DFT results

NbTiS$_4$, ultrathin sheet, on the lattice of NbWS4 by r2SCAN -> electron work function 6.3 eV
TaSSe, ultrathin sheet, on the lattice of MoSSe by optB88-vdW (remark: doubtful) -> electron work function 5.5 eV
AgTa$_2$S$_4$, ultrathin sheet by PBEsol -> electron work function 5.6 eV
TaS2, sheet by PBE -> electron work function 5.1 eV
MoReS4, sheet, +0.8% biaxial strain in its plane by PBE -> electron work function 4.5 eV
Sn$_2$W$_2$MoS$_{10}$, ultrathin sheet by PBEsol -> electron work function 5.7 eV
SnMoSe4, sheet by r2SCAN -> electron work function 5.6 eV
MnTe, sheet, on the lattice of CuTe by r2SCAN+rVV10 (remark: doubtful) -> electron work function 4.4 eV
SrSiCS, ultrathin sheet by PBEsol (remark: doubtful) -> electron work function 5.0 eV
FeSe, sheet, +1% biaxial strain in its plane by PBEsol (remark: doubtful) -> electron work function 4.4 eV
ordered SnSe$_{1.5}$Te$_{0.5}$, ultrathin sheet, on the lattice of W2Se3Te by LDA (remark: doubtful) -> electron work function 5.3 eV
HfSn$_2$Te$_3$S$_2$Se, ultrathin sheet by PBE -> electron work function 5.5 eV